HSE06 ΔSCF on r²SCAN+rVV10 geometries gives a surface Hf atom (bonded to 6 O, and to Cl of the adsorbate; 1.9 Å below the adsorbate-free surface's top heavy atom; one of 2 alike) beside the adsorbed product of the step O-MoCl4* + H2O → O-MoCl3(OH)* + HCl (earlier: MoCl5 binds at O-H and loses Cl as HCl) on hydroxyl-covered monoclinic HfO2(-111) with OH densities of 2.3 nm⁻² (terminal) and 2.3 nm⁻² (bridging) (areal coverage of 0.76 per square nanometer) (remark: its lab check passed, but had no case like this; the product may have lower forms; less sure for a transition metal in a compound) a core-level Hf 4f7/2 binding-energy shift (relative to the substrate's own line) of 0.13 eV.